formula & symmetry & case & theory & remark & result \\
\hline
CaMnC2O6 & R-3 & - & LAK & - & largest single-site spin moment (m$_{max}$) 4.572 μ_B \\
La2Ni3AuAs4 & P-4m2 & neutral Au vacancy, 40-atom cell, from the pure elements & HSE06 & doubtful: it includes the strain energy of another functional's geometry & formation energy 0.09 eV \\
La4AlInO & I4mm & - & SevenNet-0 (machine-learned potential) & - & transverse acoustic velocity v$_{T}$ in polycrystalline form 1.342 km s⁻¹; Debye temperature Θ$_{D}$ from the average sound velocity 146.0 K \\
CdCu$_{2}$SiS$_{2}$Se$_{2}$ & C2 & $\mathrm{Ga_{Cd}}$, 1/4 substitution & r²SCAN & - & substitution energy 1.07 eV \\
Al$_{4}$SeS$_{3}$Cl$_{4}$ & P3m1 & - & rev-vdW-DF2 & - & c$_{33}$ 30.87 GPa; c$_{44}$ 5.25 GPa; maximum phonon frequency at Γ (simulation cell) 561.1 cm^-1; enthalpy of mixing ΔH$_{mix}$ from the P3m1 end members AlSCl and AlSeCl 2.188 meV atom⁻¹; Poisson's ratio (Voigt–Reuss–Hill average) 0.271 \\
In2GaAl3As6 & P31m & Ge substituting for Al, 1 in 9 & GGA-PBEsol & doubtful & net spin magnetisation per cell 0.234 μ_B; largest single-site spin moment (m$_{max}$) 0.028 μ_B \\
PtGaSi & P4/nmm & - & GGA-PBEsol & - & density of states N(E) averaged over approximately E$_{F}$ ± 0.4 eV 0.318 states/eV per atom \\
C4 Hf2 Nb1 W1 & P$\bar{1}$ & Mn$_{\mathrm{Nb}}$ center, substituted fraction x = 1/4 & HSE06 & - & density of states N(E) averaged over approximately E$_{F}$ ± 0.4 eV 0.249 states/eV per atom; spin polarisation in the vicinity of the Fermi level 0.41 %; net spin magnetisation per cell 3.603 μ_B; largest single-site spin moment (m$_{max}$) 3.511 μ_B \\
Ca2Mg3Y & P4/mmm & - & HSE12 & - & density of states N(E) averaged over approximately E$_{F}$ ± 0.4 eV 0.678 states/eV per atom \\
AuCuCs$_{2}$Br$_{6}$ & I4/mmm & (100) surface, 15.1 Å thick film & HSE06 & - & calculated lowest direct bandgap 1.627 eV \\
BaCuBiAs & P4/nmm & (100) surface, 6.5 Å film & vdW-DF2 & doubtful & density of states N(E) averaged over approximately E$_{F}$ ± 0.2 eV 0.789 states/eV per atom \\
GaZn$_{2}$Ti$_{3}$ & Cmmm & (100) surface, 7.9 Å thick film & LDA & - & workfunction 4.13 eV \\
Pt7Al & Fm-3m & Hg substituting for Al, 1 in 4 & LDA & - & density of states N(E) averaged over approximately E$_{F}$ ± 0.4 eV 1.006 states/eV per atom \\
Pt$_{2}$MnSe$_{6}$ & - & neutral $\mathrm{Se_{Pt}}$ in a sheet, 27 atoms per supercell, pure elements as reference & mBEEF & doubtful: it includes the strain energy of another functional's geometry & formation energy 2.31 eV \\
GaAl2P3 & P3m1 & neutral P vacancy (next to 3 Al and 1 Ga), 24-atom cell, from the pure elements & PBEsol+D3 & doubtful: it includes the strain energy of another functional's geometry & formation energy 3.92 eV \\
ZrY$_{5}$N$_{6}$ & C2/m & $\mathrm{C_{N}}$ (site 1 of 2), 1/18 substitution & optPBE-vdW & - & substitution energy 2.73 eV \\
Cu$_{2}$AgRu & - & (11$\bar{2}$0)-oriented film, ca. 8 Å thick & GGA-PBEsol & doubtful & largest single-site spin moment (m$_{max}$) 0.319 μ_B \\
GaRbCs$_{2}$F$_{6}$ & Fm$\bar{3}$m & neutral $\mathrm{Cs_{Rb}}$, 40 atoms per supercell, pure elements as reference & GGA-PBEsol & - & formation energy 0.36 eV \\
PdRh$_{2}$Ru & P4/mmm & (110) surface, 7.6 Å thick film & GGA-PBEsol & - & density of states N(E) averaged over approximately E$_{F}$ ± 0.2 eV 1.309 states/eV per atom \\
VPt2Pd6 & Fmmm & Co substituting for Pt, 1 in 6 & r²SCAN & doubtful & a-axis lattice constant 3.884 Å; b-axis lattice constant 11.58 Å; unit cell dimension c 11.72 Å; average bond length at the dopant site (12 nearest neighbors) 2.714 Å; change in average atomic volume -0.446 % \\
1T-HfTe2 & P-3m1 & Ag substituting for Hf, 1 in 9 & HSE06+D3(BJ) & - & density of states N(E) averaged over approximately E$_{F}$ ± 0.4 eV 0.231 states/eV per atom \\
InCuCa & P31m & neutral $\mathrm{V_{Cu}}$ (next to 3 Ca and 6 In), 27-site supercell & r2SCAN+SOC & - & density of states N(E) averaged over approximately E$_{F}$ ± 0.4 eV 0.525 states/eV per atom \\
SnCaAs$_{2}$O$_{8}$ & C2/m & neutral $\mathrm{V_{As}}$, 48 atoms per supercell, pure elements as reference & r2SCAN+rVV10 & doubtful: it includes the strain energy of another functional's geometry & formation energy 8.63 eV \\
VHf$_{3}$Ta$_{4}$C$_{6}$ & P1 & - & r²SCAN & - & density of states N(E) averaged over approximately E$_{F}$ ± 0.4 eV 0.351 states/eV per atom; enthalpy of mixing ΔH$_{mix}$ from the C2/m end members Ta$_{2}$V$_{2}$C$_{3}$ and Ta$_{2}$Hf$_{2}$C$_{3}$ 32.18 meV atom⁻¹ \\
RuNiLaGe$_{2}$ & F222 & - & r²SCAN & - & Debye temperature Θ$_{D}$ from the average sound velocity 358.7 K \\
SrPt2Cd4 & P42/mnm & neutral Sr-on-Pt antisite, 28-atom cell, from the pure elements & GGA-PBEsol & - & formation energy 1.95 eV \\
In$_{2}$RhLa & Cmcm & - & HSE06 & - & density of states N(E) averaged over approximately E$_{F}$ ± 0.4 eV 0.367 states/eV per atom \\
AgK$_{2}$Sb & Cmcm & - & r2SCAN0 & - & calculated largest E$_{g}$ near the Fermi energy 2.507 eV; calculated electronic gap between occupied and empty levels 2.507 eV \\
Ga$_{2}$Pt$_{2}$Ba & P4/nmm & (100) surface, 4.4 Å thick film & r²SCAN & - & surface formation energy 0.77 J/m2 \\
Fe2Ga2S5 & P-3m1 & sheet, 1 layer & v2-sregTM & not the ground state & net magnetization 0.87 Bohr magnetons per atom \\
NbBa$_{2}$Li$_{3}$N$_{4}$ & C2/c & neutral $\mathrm{V_{Nb}}$, 60 atoms per supercell, pure elements as reference & r²SCAN & doubtful: a label or description may not fit the structure that was computed & formation energy 11.16 eV \\
Ta3Nb4N7 & Amm2 & C substituting for N (site 1 of 7), 7.14% C & r²SCAN & - & a-axis lattice constant 2.877 Å; b-axis lattice constant 2.950 Å; unit cell dimension c 35.85 Å; average bond length at the dopant site (6 nearest neighbors) 2.230 Å; change in average atomic volume 0.362 % \\